Relaxed structures from a DFT study of the reaction GaCH3* → Ga* + CH3* (decomposition of an adsorbed fragment; the group's CH3 moves to a surface Ge atom that is three or more bonds from its site) bridging neighbouring atoms of two dimers in one row (Ge and Ge) on otherwise clean Ge(001)-2×1

They can include metastable forms and reference structures, such as a clean host or a free molecule. Learned potentials proposed many of the starting structures, and made any amorphous part.

A slab (CGaGe112H35), relaxed in r2SCAN+rVV10 with the first 64 atoms held:
149
Lattice="16.001 0 0 0 16.001 0 0 0 25" pbc="T T F"
H 2 0.829 6
H 6 0.829 6
H 10.001 0.829 6
H 14.001 0.829 6
H 2 3.171 6
H 6 3.171 6
H 10.001 3.171 6
H 14.001 3.171 6
H 2 4.829 6
H 6 4.829 6
H 10.001 4.829 6
H 14.001 4.829 6
H 2 7.171 6
H 6 7.171 6
H 10.001 7.171 6
H 14.001 7.171 6
H 2 8.83 6
H 6 8.83 6
H 10.001 8.83 6
H 14.001 8.83 6
H 2 11.172 6
H 6 11.172 6
H 10.001 11.172 6
H 14.001 11.172 6
H 2 12.83 6
H 6 12.83 6
H 10.001 12.83 6
H 14.001 12.83 6
H 2 15.172 6
H 6 15.172 6
H 10.001 15.172 6
H 14.001 15.172 6
Ge 2 2 7
Ge 6 2 7
Ge 10.001 2 7
Ge 14.001 2 7
Ge 2 6 7
Ge 6 6 7
Ge 10.001 6 7
Ge 14.001 6 7
Ge 2 10.001 7
Ge 6 10.001 7
Ge 10.001 10.001 7
Ge 14.001 10.001 7
Ge 2 14.001 7
Ge 6 14.001 7
Ge 10.001 14.001 7
Ge 14.001 14.001 7
Ge 0 2 8.414
Ge 4 2 8.414
Ge 8.001 2 8.414
Ge 12.001 2 8.414
Ge 0 6 8.414
Ge 4 6 8.414
Ge 8.001 6 8.414
Ge 12.001 6 8.414
Ge 0 10.001 8.414
Ge 4 10.001 8.414
Ge 8.001 10.001 8.414
Ge 12.001 10.001 8.414
Ge 0 14.001 8.414
Ge 4 14.001 8.414
Ge 8.001 14.001 8.414
Ge 12.001 14.001 8.414
Ge 15.941 0.001 9.818
Ge 4.065 4.003 9.83
Ge 7.991 4 9.833
Ge 12.039 4.006 9.844
Ge 15.973 4.002 9.833
Ge 4.012 7.994 9.82
Ge 7.958 8.004 9.825
Ge 12.033 7.99 9.815
Ge 15.945 7.996 9.818
Ge 4.055 12.007 9.815
Ge 7.975 12.003 9.815
Ge 12.062 12.01 9.808
Ge 15.988 12.002 9.82
Ge 4.025 15.999 9.832
Ge 7.944 15.996 9.832
Ge 12.007 15.996 9.827
Ge 1.97 0.006 11.139
Ge 2.028 4.005 11.143
Ge 1.97 7.998 11.143
Ge 10.001 7.955 11.137
Ge 2.029 12.004 11.142
Ge 10.028 12.019 11.113
Ge 10.01 4.025 11.198
Ge 9.972 15.986 11.171
Ge 13.971 0.014 11.318
Ge 6.037 4.006 11.342
Ge 14.011 4.016 11.346
Ge 5.974 7.985 11.309
Ge 13.988 7.973 11.321
Ge 6.014 12.019 11.315
Ge 14.022 11.994 11.312
Ge 5.984 15.996 11.351
Ge 10.078 10.003 12.433
Ge 1.996 2.004 12.531
Ge 9.987 1.991 12.55
Ge 1.99 6.001 12.539
Ge 2.007 10.003 12.527
Ge 1.987 14.007 12.526
Ge 10.007 6.02 12.617
Ge 9.91 13.967 12.561
Ge 5.972 9.996 12.725
Ge 6.001 2.006 12.805
Ge 13.996 2.002 12.794
Ge 6.007 6.014 12.812
Ge 13.945 6 12.833
Ge 14.022 9.991 12.753
Ge 6.005 13.993 12.824
Ge 14.019 14.001 12.754
Ge 8.14 9.991 13.867
Ge 0.084 1.879 14.127
Ge 8.088 1.885 14.15
Ge 3.907 2.139 14.132
Ge 11.911 2.15 14.143
Ge 3.909 5.877 14.13
Ge 0.064 6.137 14.123
Ge 11.954 9.747 14.082
Ge 0.088 9.862 14.114
Ge 3.918 10.135 14.12
Ge 3.896 13.881 14.118
Ge 11.926 13.991 14.093
Ge 0.079 14.138 14.127
Ge 11.861 6.04 14.2
Ge 8.063 6.131 14.232
Ge 8.075 14.049 14.22
Ge 3.003 0.009 14.914
Ge 10.915 0.057 14.933
Ge 0.977 4.014 14.914
Ge 3.012 8.006 14.915
Ge 11.036 11.858 14.87
Ge 0.965 11.998 14.897
Ge 9.039 4.004 14.962
Ge 8.935 8.174 15.404
Ge 8.616 11.892 15.427
Ge 0.612 0.009 15.742
Ge 3.368 4.008 15.744
Ge 11.413 4.05 15.707
Ge 0.619 8.001 15.739
Ge 3.352 12.013 15.723
Ge 11.478 7.98 15.775
Ge 8.555 15.991 15.768
Ga 7.8 9.868 16.771
H 5.274 10.022 16.951
C 6.073 9.991 17.695
H 5.935 9.113 18.328
H 6.017 10.896 18.298

A slab (CGaGe112H35), relaxed in r2SCAN+rVV10 with the first 64 atoms held:
149
Lattice="16.001 0 0 0 16.001 0 0 0 25" pbc="T T F"
H 2 0.829 6
H 6 0.829 6
H 10.001 0.829 6
H 14.001 0.829 6
H 2 3.171 6
H 6 3.171 6
H 10.001 3.171 6
H 14.001 3.171 6
H 2 4.829 6
H 6 4.829 6
H 10.001 4.829 6
H 14.001 4.829 6
H 2 7.171 6
H 6 7.171 6
H 10.001 7.171 6
H 14.001 7.171 6
H 2 8.83 6
H 6 8.83 6
H 10.001 8.83 6
H 14.001 8.83 6
H 2 11.172 6
H 6 11.172 6
H 10.001 11.172 6
H 14.001 11.172 6
H 2 12.83 6
H 6 12.83 6
H 10.001 12.83 6
H 14.001 12.83 6
H 2 15.172 6
H 6 15.172 6
H 10.001 15.172 6
H 14.001 15.172 6
Ge 2 2 7
Ge 6 2 7
Ge 10.001 2 7
Ge 14.001 2 7
Ge 2 6 7
Ge 6 6 7
Ge 10.001 6 7
Ge 14.001 6 7
Ge 2 10.001 7
Ge 6 10.001 7
Ge 10.001 10.001 7
Ge 14.001 10.001 7
Ge 2 14.001 7
Ge 6 14.001 7
Ge 10.001 14.001 7
Ge 14.001 14.001 7
Ge 0 2 8.414
Ge 4 2 8.414
Ge 8.001 2 8.414
Ge 12.001 2 8.414
Ge 0 6 8.414
Ge 4 6 8.414
Ge 8.001 6 8.414
Ge 12.001 6 8.414
Ge 0 10.001 8.414
Ge 4 10.001 8.414
Ge 8.001 10.001 8.414
Ge 12.001 10.001 8.414
Ge 0 14.001 8.414
Ge 4 14.001 8.414
Ge 8.001 14.001 8.414
Ge 12.001 14.001 8.414
Ge 7.991 0 9.835
Ge 15.974 -0.001 9.833
Ge 4.025 4.002 9.832
Ge 7.944 4.005 9.832
Ge 12.007 4.004 9.828
Ge 15.943 3.999 9.818
Ge 4.054 7.994 9.815
Ge 7.974 7.999 9.814
Ge 12.062 7.991 9.809
Ge 15.987 8 9.82
Ge 4.013 12.007 9.82
Ge 7.958 11.998 9.824
Ge 12.034 12.011 9.814
Ge 15.945 12.005 9.817
Ge 4.064 15.998 9.83
Ge 12.038 15.995 9.844
Ge 1.971 3.994 11.14
Ge 2.028 7.997 11.142
Ge 10.027 7.982 11.113
Ge 1.97 12.004 11.142
Ge 10.002 12.044 11.136
Ge 2.028 15.998 11.144
Ge 9.972 4.014 11.171
Ge 10.01 15.975 11.199
Ge 13.973 3.987 11.318
Ge 6.013 7.982 11.315
Ge 14.021 8.008 11.313
Ge 5.975 12.016 11.309
Ge 13.988 12.028 11.321
Ge 6.036 15.994 11.342
Ge 14.011 15.985 11.346
Ge 5.984 4.005 11.351
Ge 10.079 9.997 12.434
Ge 1.997 1.998 12.534
Ge 1.986 5.994 12.525
Ge 2.006 10 12.527
Ge 1.99 14.001 12.538
Ge 9.987 2.008 12.554
Ge 9.908 6.034 12.56
Ge 10.008 13.978 12.615
Ge 5.974 10.005 12.724
Ge 6.001 1.994 12.804
Ge 13.997 1.999 12.793
Ge 6.003 6.008 12.825
Ge 14.02 6 12.755
Ge 14.022 10.01 12.753
Ge 6.006 13.987 12.813
Ge 13.945 14.002 12.834
Ge 8.141 10.012 13.867
Ge 3.909 1.865 14.133
Ge 11.915 1.852 14.145
Ge 0.084 2.118 14.128
Ge 0.08 5.859 14.128
Ge 11.924 6.011 14.09
Ge 3.894 6.123 14.118
Ge 3.918 9.87 14.118
Ge 0.088 10.136 14.113
Ge 11.954 10.254 14.083
Ge 0.065 13.862 14.123
Ge 3.908 14.128 14.13
Ge 8.085 2.115 14.152
Ge 8.074 5.952 14.218
Ge 8.065 13.871 14.228
Ge 11.862 13.961 14.199
Ge 10.915 3.944 14.934
Ge 3.004 3.993 14.916
Ge 0.967 8 14.896
Ge 11.034 8.144 14.869
Ge 3.012 11.998 14.914
Ge 0.978 15.984 14.915
Ge 9.04 15.998 14.962
Ge 8.615 8.108 15.425
Ge 8.938 11.828 15.404
Ge 0.612 3.988 15.744
Ge 3.353 7.992 15.722
Ge 0.618 11.996 15.74
Ge 3.368 15.996 15.744
Ge 11.414 15.951 15.705
Ge 8.553 4.011 15.767
Ge 11.478 12.023 15.775
Ga 7.799 10.13 16.766
H 5.27 10.035 16.923
C 6.063 10.026 17.675
H 5.976 9.109 18.257
H 5.943 10.893 18.325

A slab (CGaGe112H35), relaxed in r2SCAN+rVV10 with the first 64 atoms held:
149
Lattice="16.001 0 0 0 16.001 0 0 0 25" pbc="T T F"
H 2 0.829 6
H 6 0.829 6
H 10.001 0.829 6
H 14.001 0.829 6
H 2 3.171 6
H 6 3.171 6
H 10.001 3.171 6
H 14.001 3.171 6
H 2 4.829 6
H 6 4.829 6
H 10.001 4.829 6
H 14.001 4.829 6
H 2 7.171 6
H 6 7.171 6
H 10.001 7.171 6
H 14.001 7.171 6
H 2 8.83 6
H 6 8.83 6
H 10.001 8.83 6
H 14.001 8.83 6
H 2 11.172 6
H 6 11.172 6
H 10.001 11.172 6
H 14.001 11.172 6
H 2 12.83 6
H 6 12.83 6
H 10.001 12.83 6
H 14.001 12.83 6
H 2 15.172 6
H 6 15.172 6
H 10.001 15.172 6
H 14.001 15.172 6
Ge 2 2 7
Ge 6 2 7
Ge 10.001 2 7
Ge 14.001 2 7
Ge 2 6 7
Ge 6 6 7
Ge 10.001 6 7
Ge 14.001 6 7
Ge 2 10.001 7
Ge 6 10.001 7
Ge 10.001 10.001 7
Ge 14.001 10.001 7
Ge 2 14.001 7
Ge 6 14.001 7
Ge 10.001 14.001 7
Ge 14.001 14.001 7
Ge 0 2 8.414
Ge 4 2 8.414
Ge 8.001 2 8.414
Ge 12.001 2 8.414
Ge 0 6 8.414
Ge 4 6 8.414
Ge 8.001 6 8.414
Ge 12.001 6 8.414
Ge 0 10.001 8.414
Ge 4 10.001 8.414
Ge 8.001 10.001 8.414
Ge 12.001 10.001 8.414
Ge 0 14.001 8.414
Ge 4 14.001 8.414
Ge 8.001 14.001 8.414
Ge 12.001 14.001 8.414
Ge 15.942 0.001 9.82
Ge 4.064 4.004 9.828
Ge 7.992 4 9.833
Ge 12.04 4.006 9.845
Ge 15.973 4.001 9.834
Ge 4.011 7.994 9.819
Ge 7.959 8.004 9.825
Ge 12.034 7.99 9.815
Ge 15.944 7.996 9.818
Ge 4.053 12.007 9.814
Ge 7.976 12.002 9.814
Ge 12.064 12.01 9.809
Ge 15.987 12.002 9.821
Ge 4.024 15.999 9.831
Ge 7.945 15.996 9.83
Ge 12.01 15.997 9.828
Ge 1.971 0.005 11.142
Ge 2.028 4.003 11.142
Ge 1.969 7.997 11.143
Ge 10.003 7.956 11.138
Ge 2.028 12.005 11.143
Ge 10.029 12.02 11.112
Ge 10.011 4.026 11.199
Ge 9.973 15.986 11.169
Ge 13.973 0.014 11.322
Ge 6.037 4.008 11.338
Ge 14.012 4.014 11.349
Ge 5.974 7.986 11.307
Ge 13.989 7.972 11.323
Ge 6.014 12.017 11.312
Ge 14.022 11.996 11.315
Ge 5.983 15.995 11.348
Ge 10.08 10.006 12.434
Ge 2.001 2.002 12.532
Ge 9.987 1.99 12.549
Ge 1.992 6 12.539
Ge 2.007 10.002 12.527
Ge 1.989 14.006 12.529
Ge 10.005 6.021 12.618
Ge 9.91 13.967 12.559
Ge 5.973 9.996 12.723
Ge 6.001 2.007 12.798
Ge 13.998 2.001 12.801
Ge 6.008 6.015 12.808
Ge 13.945 5.999 12.835
Ge 14.023 9.992 12.754
Ge 6.004 13.992 12.819
Ge 14.02 14.003 12.76
Ge 8.14 9.989 13.865
Ge 0.092 1.88 14.13
Ge 8.084 1.885 14.143
Ge 3.914 2.139 14.131
Ge 11.908 2.146 14.146
Ge 3.912 5.879 14.127
Ge 0.066 6.136 14.124
Ge 11.957 9.746 14.084
Ge 0.09 9.864 14.114
Ge 3.92 10.136 14.119
Ge 3.9 13.88 14.119
Ge 11.921 13.992 14.094
Ge 0.083 14.141 14.133
Ge 11.86 6.039 14.201
Ge 8.059 6.133 14.232
Ge 8.072 14.047 14.214
Ge 3.018 0.01 14.918
Ge 10.902 0.056 14.938
Ge 0.988 4.016 14.913
Ge 3.014 8.007 14.913
Ge 11.034 11.856 14.869
Ge 0.97 11.999 14.9
Ge 9.032 4.004 14.957
Ge 8.934 8.175 15.405
Ge 8.613 11.891 15.422
Ge 0.627 0.011 15.746
Ge 3.38 4.011 15.743
Ge 11.403 4.049 15.706
Ge 0.621 8.003 15.739
Ge 3.358 12.012 15.725
Ge 11.477 7.979 15.775
Ge 8.534 15.991 15.763
Ga 7.796 9.873 16.768
H 5.267 9.943 16.946
C 6.066 9.979 17.69
H 5.973 10.907 18.252
H 5.963 9.125 18.36

A slab (CGaGe112H35), relaxed in r2SCAN+rVV10 with the first 64 atoms held:
149
Lattice="16.001 0 0 0 16.001 0 0 0 25" pbc="T T F"
H 2 0.829 6
H 6 0.829 6
H 10.001 0.829 6
H 14.001 0.829 6
H 2 3.171 6
H 6 3.171 6
H 10.001 3.171 6
H 14.001 3.171 6
H 2 4.829 6
H 6 4.829 6
H 10.001 4.829 6
H 14.001 4.829 6
H 2 7.171 6
H 6 7.171 6
H 10.001 7.171 6
H 14.001 7.171 6
H 2 8.83 6
H 6 8.83 6
H 10.001 8.83 6
H 14.001 8.83 6
H 2 11.172 6
H 6 11.172 6
H 10.001 11.172 6
H 14.001 11.172 6
H 2 12.83 6
H 6 12.83 6
H 10.001 12.83 6
H 14.001 12.83 6
H 2 15.172 6
H 6 15.172 6
H 10.001 15.172 6
H 14.001 15.172 6
Ge 2 2 7
Ge 6 2 7
Ge 10.001 2 7
Ge 14.001 2 7
Ge 2 6 7
Ge 6 6 7
Ge 10.001 6 7
Ge 14.001 6 7
Ge 2 10.001 7
Ge 6 10.001 7
Ge 10.001 10.001 7
Ge 14.001 10.001 7
Ge 2 14.001 7
Ge 6 14.001 7
Ge 10.001 14.001 7
Ge 14.001 14.001 7
Ge 0 2 8.414
Ge 4 2 8.414
Ge 8.001 2 8.414
Ge 12.001 2 8.414
Ge 0 6 8.414
Ge 4 6 8.414
Ge 8.001 6 8.414
Ge 12.001 6 8.414
Ge 0 10.001 8.414
Ge 4 10.001 8.414
Ge 8.001 10.001 8.414
Ge 12.001 10.001 8.414
Ge 0 14.001 8.414
Ge 4 14.001 8.414
Ge 8.001 14.001 8.414
Ge 12.001 14.001 8.414
Ge 7.944 -0.001 9.831
Ge 15.933 -0.001 9.825
Ge 4.059 4.001 9.825
Ge 7.983 4 9.821
Ge 12.049 4.003 9.831
Ge 15.978 4.001 9.826
Ge 4.01 7.996 9.819
Ge 7.959 8.002 9.823
Ge 12.033 7.993 9.814
Ge 15.94 7.999 9.823
Ge 4.057 12.005 9.816
Ge 7.991 12.004 9.82
Ge 12.069 12.007 9.818
Ge 15.987 12.002 9.824
Ge 4.017 15.999 9.832
Ge 12.007 15.999 9.831
Ge 1.965 -0.001 11.145
Ge 2.026 3.999 11.143
Ge 1.97 7.999 11.145
Ge 10 7.99 11.134
Ge 2.033 12.003 11.143
Ge 10.035 12.024 11.131
Ge 10.01 4.01 11.157
Ge 9.968 15.992 11.172
Ge 6.031 3.993 11.33
Ge 14.02 4.002 11.335
Ge 5.977 7.993 11.304
Ge 13.979 7.995 11.333
Ge 6.023 12.019 11.31
Ge 14.033 12 11.328
Ge 5.979 15.996 11.342
Ge 13.965 15.997 11.333
Ge 1.997 2.001 12.533
Ge 10.005 2.007 12.541
Ge 1.991 5.998 12.534
Ge 10.019 6.011 12.543
Ge 2.012 10.002 12.532
Ge 10.153 10.012 12.457
Ge 1.993 14 12.538
Ge 9.976 13.989 12.568
Ge 5.969 10.003 12.732
Ge 6.002 1.999 12.802
Ge 13.993 1.998 12.793
Ge 5.977 6.006 12.783
Ge 13.976 5.996 12.803
Ge 14.006 10.001 12.786
Ge 6.006 13.994 12.812
Ge 13.981 13.995 12.794
Ge 8.159 9.983 13.849
Ge 0.082 1.869 14.127
Ge 8.093 1.85 14.138
Ge 3.908 2.128 14.13
Ge 11.91 2.117 14.141
Ge 3.901 5.867 14.133
Ge 11.874 5.918 14.128
Ge 8.072 6.029 14.124
Ge 0.074 6.128 14.126
Ge 0.093 9.873 14.118
Ge 3.922 10.133 14.135
Ge 11.934 10.113 14.128
Ge 11.899 13.833 14.148
Ge 3.91 13.871 14.129
Ge 0.073 14.128 14.128
Ge 8.094 14.1 14.166
Ge 0.979 4 14.915
Ge 3.014 8.002 14.914
Ge 0.983 12.002 14.918
Ge 3.007 15.999 14.916
Ge 11.008 15.974 14.913
Ge 9.048 3.945 14.966
Ge 8.893 11.965 15.155
Ge 11.37 8.029 15.291
Ge 8.827 8.075 15.298
Ge 3.371 3.996 15.747
Ge 11.431 4.015 15.739
Ge 0.625 8.003 15.733
Ge 3.379 12.006 15.746
Ge 0.617 15.999 15.74
Ge 11.431 11.951 15.775
Ge 8.628 15.986 15.75
Ga 8.258 10.081 16.732
C 11.985 8.026 17.162
H 13.076 7.988 17.167
H 11.594 7.154 17.685
H 11.66 8.935 17.667

A slab (CGaGe112H35), relaxed in r2SCAN+rVV10 with the first 64 atoms held:
149
Lattice="16.001 0 0 0 16.001 0 0 0 25" pbc="T T F"
H 2 0.829 6
H 6 0.829 6
H 10.001 0.829 6
H 14.001 0.829 6
H 2 3.171 6
H 6 3.171 6
H 10.001 3.171 6
H 14.001 3.171 6
H 2 4.829 6
H 6 4.829 6
H 10.001 4.829 6
H 14.001 4.829 6
H 2 7.171 6
H 6 7.171 6
H 10.001 7.171 6
H 14.001 7.171 6
H 2 8.83 6
H 6 8.83 6
H 10.001 8.83 6
H 14.001 8.83 6
H 2 11.172 6
H 6 11.172 6
H 10.001 11.172 6
H 14.001 11.172 6
H 2 12.83 6
H 6 12.83 6
H 10.001 12.83 6
H 14.001 12.83 6
H 2 15.172 6
H 6 15.172 6
H 10.001 15.172 6
H 14.001 15.172 6
Ge 2 2 7
Ge 6 2 7
Ge 10.001 2 7
Ge 14.001 2 7
Ge 2 6 7
Ge 6 6 7
Ge 10.001 6 7
Ge 14.001 6 7
Ge 2 10.001 7
Ge 6 10.001 7
Ge 10.001 10.001 7
Ge 14.001 10.001 7
Ge 2 14.001 7
Ge 6 14.001 7
Ge 10.001 14.001 7
Ge 14.001 14.001 7
Ge 0 2 8.414
Ge 4 2 8.414
Ge 8.001 2 8.414
Ge 12.001 2 8.414
Ge 0 6 8.414
Ge 4 6 8.414
Ge 8.001 6 8.414
Ge 12.001 6 8.414
Ge 0 10.001 8.414
Ge 4 10.001 8.414
Ge 8.001 10.001 8.414
Ge 12.001 10.001 8.414
Ge 0 14.001 8.414
Ge 4 14.001 8.414
Ge 8.001 14.001 8.414
Ge 12.001 14.001 8.414
Ge 7.944 -0.001 9.831
Ge 15.933 -0.001 9.825
Ge 4.058 4.001 9.825
Ge 7.982 4 9.821
Ge 12.049 4.003 9.831
Ge 15.977 4.001 9.826
Ge 4.01 7.996 9.819
Ge 7.959 8.002 9.823
Ge 12.032 7.993 9.813
Ge 15.939 7.999 9.823
Ge 4.057 12.005 9.816
Ge 7.991 12.004 9.82
Ge 12.068 12.007 9.818
Ge 15.987 12.002 9.825
Ge 4.017 15.999 9.832
Ge 12.006 15.999 9.831
Ge 2.025 3.998 11.143
Ge 1.97 7.998 11.145
Ge 9.999 7.992 11.135
Ge 2.032 12.002 11.143
Ge 10.035 12.023 11.132
Ge 1.964 15.998 11.145
Ge 10.01 4.011 11.157
Ge 9.967 15.991 11.172
Ge 6.03 3.994 11.33
Ge 14.019 4.002 11.335
Ge 5.977 7.994 11.305
Ge 13.978 7.996 11.333
Ge 6.023 12.019 11.31
Ge 14.032 12 11.328
Ge 5.978 15.996 11.341
Ge 13.964 15.997 11.333
Ge 1.996 1.999 12.532
Ge 10.004 2.008 12.541
Ge 1.99 5.997 12.534
Ge 10.018 6.012 12.541
Ge 2.011 10.001 12.532
Ge 10.153 10.012 12.46
Ge 1.992 13.999 12.538
Ge 9.974 13.988 12.568
Ge 5.968 10.004 12.733
Ge 6.001 1.999 12.802
Ge 13.992 1.998 12.793
Ge 5.975 6.006 12.783
Ge 13.975 5.996 12.802
Ge 14.004 10.002 12.787
Ge 6.006 13.994 12.812
Ge 13.979 13.995 12.794
Ge 8.157 9.986 13.851
Ge 0.081 1.871 14.126
Ge 8.092 1.85 14.138
Ge 3.907 2.129 14.13
Ge 11.91 2.116 14.141
Ge 3.899 5.868 14.132
Ge 11.873 5.919 14.126
Ge 8.071 6.03 14.122
Ge 0.072 6.13 14.126
Ge 0.093 9.875 14.117
Ge 3.921 10.134 14.136
Ge 11.934 10.113 14.132
Ge 11.897 13.831 14.148
Ge 3.909 13.872 14.128
Ge 0.071 14.129 14.128
Ge 8.092 14.098 14.167
Ge 3.006 -0.002 14.916
Ge 0.977 4.001 14.914
Ge 3.012 8.003 14.914
Ge 0.982 12.004 14.917
Ge 11.006 15.973 14.911
Ge 9.047 3.945 14.964
Ge 8.887 11.964 15.162
Ge 11.369 8.027 15.294
Ge 8.825 8.077 15.295
Ge 0.616 -0.001 15.738
Ge 3.368 3.996 15.746
Ge 11.429 4.016 15.737
Ge 0.621 8.005 15.733
Ge 3.379 12.007 15.745
Ge 8.627 15.986 15.749
Ge 11.429 11.953 15.779
Ga 8.252 10.078 16.738
H 13.063 7.902 17.181
C 11.977 8.013 17.166
H 11.527 7.178 17.701
H 11.71 8.949 17.655

A slab (CGaGe112H35), relaxed in r2SCAN+rVV10 with the first 64 atoms held:
149
Lattice="16.001 0 0 0 16.001 0 0 0 25" pbc="T T F"
H 2 0.829 6
H 6 0.829 6
H 10.001 0.829 6
H 14.001 0.829 6
H 2 3.171 6
H 6 3.171 6
H 10.001 3.171 6
H 14.001 3.171 6
H 2 4.829 6
H 6 4.829 6
H 10.001 4.829 6
H 14.001 4.829 6
H 2 7.171 6
H 6 7.171 6
H 10.001 7.171 6
H 14.001 7.171 6
H 2 8.83 6
H 6 8.83 6
H 10.001 8.83 6
H 14.001 8.83 6
H 2 11.172 6
H 6 11.172 6
H 10.001 11.172 6
H 14.001 11.172 6
H 2 12.83 6
H 6 12.83 6
H 10.001 12.83 6
H 14.001 12.83 6
H 2 15.172 6
H 6 15.172 6
H 10.001 15.172 6
H 14.001 15.172 6
Ge 2 2 7
Ge 6 2 7
Ge 10.001 2 7
Ge 14.001 2 7
Ge 2 6 7
Ge 6 6 7
Ge 10.001 6 7
Ge 14.001 6 7
Ge 2 10.001 7
Ge 6 10.001 7
Ge 10.001 10.001 7
Ge 14.001 10.001 7
Ge 2 14.001 7
Ge 6 14.001 7
Ge 10.001 14.001 7
Ge 14.001 14.001 7
Ge 0 2 8.414
Ge 4 2 8.414
Ge 8.001 2 8.414
Ge 12.001 2 8.414
Ge 0 6 8.414
Ge 4 6 8.414
Ge 8.001 6 8.414
Ge 12.001 6 8.414
Ge 0 10.001 8.414
Ge 4 10.001 8.414
Ge 8.001 10.001 8.414
Ge 12.001 10.001 8.414
Ge 0 14.001 8.414
Ge 4 14.001 8.414
Ge 8.001 14.001 8.414
Ge 12.001 14.001 8.414
Ge 7.944 -0.001 9.827
Ge 15.942 0.001 9.821
Ge 4.058 4.001 9.825
Ge 7.99 3.999 9.828
Ge 12.047 4.004 9.837
Ge 15.972 4.003 9.832
Ge 4.008 7.996 9.82
Ge 7.955 8.001 9.817
Ge 12.031 7.992 9.816
Ge 15.938 7.999 9.822
Ge 4.057 12.006 9.816
Ge 7.989 12.001 9.821
Ge 12.064 12.006 9.817
Ge 15.987 12.001 9.825
Ge 4.021 15.999 9.832
Ge 12.012 15.999 9.825
Ge 1.97 0.001 11.145
Ge 2.024 4.002 11.142
Ge 1.967 7.999 11.146
Ge 9.989 7.97 11.127
Ge 2.033 12.003 11.144
Ge 10.034 12.003 11.136
Ge 10.016 4.009 11.179
Ge 9.972 15.987 11.157
Ge 13.974 0.012 11.321
Ge 6.031 3.994 11.328
Ge 14.012 4.02 11.348
Ge 5.977 7.992 11.303
Ge 13.983 7.989 11.333
Ge 6.021 12.019 11.312
Ge 14.026 11.995 11.326
Ge 5.983 15.998 11.344
Ge 1.999 2.003 12.532
Ge 10 1.987 12.544
Ge 1.986 5.998 12.537
Ge 2.012 10.002 12.533
Ge 10.153 9.977 12.454
Ge 1.998 14.002 12.536
Ge 9.966 13.984 12.54
Ge 10.028 6.015 12.571
Ge 5.969 9.999 12.733
Ge 6.004 2.003 12.804
Ge 13.998 2.005 12.793
Ge 5.975 6.005 12.779
Ge 13.944 6.01 12.834
Ge 14.007 9.997 12.785
Ge 6.011 13.997 12.814
Ge 14.013 14.006 12.766
Ge 8.16 10.026 13.848
Ge 0.086 1.877 14.127
Ge 8.096 1.871 14.142
Ge 3.909 2.133 14.13
Ge 11.918 2.156 14.144
Ge 3.9 5.869 14.131
Ge 8.053 6.042 14.143
Ge 0.064 6.136 14.126
Ge 0.093 9.87 14.121
Ge 11.937 9.856 14.123
Ge 3.922 10.13 14.135
Ge 3.912 13.875 14.129
Ge 11.913 13.96 14.078
Ge 0.084 14.132 14.132
Ge 11.852 6.06 14.193
Ge 8.107 14.113 14.159
Ge 3.01 0.003 14.917
Ge 10.977 0.045 14.94
Ge 0.977 4.012 14.916
Ge 3.011 8.001 14.916
Ge 0.985 11.999 14.914
Ge 9.066 3.971 14.958
Ge 8.955 8.083 15.203
Ge 11.289 11.917 15.302
Ge 8.757 11.97 15.258
Ge 0.62 0.006 15.741
Ge 3.37 4 15.747
Ge 11.434 4.068 15.712
Ge 0.623 8.003 15.739
Ge 3.381 12.006 15.742
Ge 11.495 8.015 15.767
Ge 8.597 15.999 15.763
Ga 8.244 9.978 16.734
H 13.029 12.081 17.148
C 11.942 11.994 17.158
H 11.665 11.078 17.681
H 11.515 12.853 17.674
